Simulation summary

C2H6 on mono-F-terminated Si(100)-(2×1), both dimer atoms carrying one F each, coverage 0.85 per nm², intact by r2SCAN+rVV10 → energy cost of deforming the surface to its adsorbed geometry 0.01 eV, adsorbate distortion energy 0.00 eV, interaction energy (E_int) of the distorted fragments, adsorbate and surface -0.20 eV, nonlocal dispersion component of E_ads -0.14 eV
pentamolybdenum trisilicide (I4/mcm), V_Si defect, site of multiplicity 4 and symmetry 422 by r2SCAN + dilute-defect thermodynamics (remark: this method missed its lab check on diffusion in compounds) → apparent defect formation energy at 300 °C, stoichiometric composition 1.52 eV, effective formation energy at 300 °C with 0.2 at.% excess Mo 0.81 eV, effective formation energy at 300 °C with 0.2 at.% excess Si 2.58 eV